CaRh4B (P6/mmm) was studied in r2SCAN meta-GGA, where its Rh 4d orbital occupancy per atom equals 8.3, its barycentre of the filled part of the Rh 4d band referenced to the Fermi energy equals -2.57 eV, its B 2p orbital occupancy per atom equals 2.3 and its barycentre of the filled part of the B 2p band referenced to the Fermi energy equals -4.55 eV. Within r2SCAN+rVV10, C8H24F6N7NiP (P-1) is found to have a slope of Eg versus pressure of -13.1 meV/GPa, a calculated band-gap deformation potential dE_g/d ln V of 0.22 eV, a calculated direct band gap deformation potential ∂Eg,dir/∂ln V of 0.15 eV and a bulk modulus of elasticity of 16.4 GPa. Within r2SCAN meta-GGA, Y5Pa2O12 (C2/m) is found to have an electron effective mass along [010] of 4.3 m₀. CuNbS3 (Cmcm) was studied in r2SCAN meta-GGA, where its ρλ along the worst axis equals 187 ×10⁻¹⁶ Ω m². Ti2TaPtN (P4/mmm) was studied in r2SCAN meta-GGA, where its average Ti Bader charge equals 1.48 e, its average Ta Bader charge equals 1.40 e, its average Pt Bader charge equals -2.38 e and its average N Bader charge equals -1.98 e. MgZr2Ir9 (P4/mmm) was studied in r2SCAN meta-GGA, where its absolute value of the nuclear quadrupole coupling constant of zirconium equals 2.20 MHz and its highest Zr NQR frequency equals 0.660 MHz. La12InSi6 (Im-3) was studied in r2SCAN meta-GGA, where its smallest silicon–silicon separation d_min equals 2.35 Å, its shortest La–Si bond length equals 3.00 Å and its shortest La–In bond length equals 3.74 Å. Within r2SCAN meta-GGA, Ga17Al12 (I-43m) is found to have a smallest gallium–gallium separation d_min of 2.72 Å and a shortest Ga–Al bond length of 2.73 Å. Within r2SCAN meta-GGA, RbKRhF6 (P3m1) is found to have a calculated minimum direct band gap of 0.55 eV. Sc6NS5 (C2/m) was studied in r2SCAN meta-GGA, where its electronic density of states at the Fermi level N(EF) equals 0.45 per eV per atom. Within r2SCAN+rVV10, I2BrCl (Cmc2_1) is found to have an electron effective mass me* along the c direction of 0.46 m₀, an electron effective mass along [010] of 3.5 m₀ and an electron effective mass me* along the a direction of 11 m₀. TlMgScTe3 (P2_1/m) was studied in r2SCAN+rVV10, where its Tl 6s orbital occupancy per atom equals 1.9, its barycentre of the filled part of the Tl 6s band referenced to the valence band edge Ev equals -5.07 eV, its Tl 6p orbital occupancy per atom equals 1.0, its Sc 3d orbital occupancy per atom equals 1.7, its barycentre of the filled part of the Sc 3d band referenced to the valence band edge Ev equals -2.17 eV and its Te 5s orbital occupancy per atom equals 1.8.